First-principles data

Within r2SCAN+rVV10, Ba1 Bi2 O24 Ru8 (R-3) is found to have an exfoliation energy per unit area of 23.2 meV/Å^2.
Within r²SCAN, In5 Li3 O9 (Cm) is found to have a shear modulus of 50 GPa and a Young modulus of 131 GPa.
Within r²SCAN, Ge3 Sc3 Ti2 (P63/mcm) is found to have a mean atomic volume of 18.4 Å3/atom.
Au4 F4 S2 Sn1 (P4/mnc) was studied in HSE06, where its calculated lowest direct bandgap equals 2.02 eV.
Br1 P7 Sr2(110) surface (P213) was studied in r²SCAN, where its IP equals 5.10 eV.
Within r2SCAN, against HSE06's band edges, Li on Be's site in NaAgBeGeO4 (Pc) is found to have an acceptor CTL w.r.t. VBM of 1.41 eV and an ionization energy of the deepest defect level, measured from the nearer band edge of 1.41 eV.
The (102) surface of Mg3Mo2O9 (Pnma) was studied in r²SCAN, where its E_surf equals 0.57 J/m^2.
Mn13V2O30 (R-3) was studied in r2SCAN+U+rVV10 (remark: the magnetic order is undecided), where its maximum on-site magnetic moment equals 3.94 μ_B, its volume magnetization μ0M equals 0.89 T and its energy gain of the FM state over the most stable alternative spin configuration equals 0.0 meV per magnetic atom.
O6 Sr1 Ta2 (P-31m) was studied in HSE06, where its calculated lowest direct bandgap equals 6.10 eV, its calculated band gap including spin-orbit coupling equals 6.06 eV, its theoretical density equals 6.95 g/cc and its signed distance to the hull of all other phases (positive above) equals 16 meV per atom. Experimentally, O6 Sr1 Ta2 (orthorhombic, Pnma) has a band gap of 4.4 eV.
Within r2SCAN+rVV10, Cl4 Cs2 Ge1(310) surface (C2/m) is found to have an E_surf of 0.22 J/m^2.
NaTl5Ag4S10 (I-4) was studied in r2SCAN+rVV10, where its shear modulus equals 11 GPa and its Young modulus equals 30 GPa.
Within r²SCAN, Pd13 Si2(11-2) surface (P-1) is found to have an E_surf of 1.43 J/m^2.